Calculated properties

TiPt2Cd(010) slab [Pmmn] / DFT (r2SCAN) / γ_surf 1.33 J/m2
Sr2Th3Si3C(10-10) slab [P63/mcm] / DFT (r2SCAN) / γ_surf 0.97 J/m2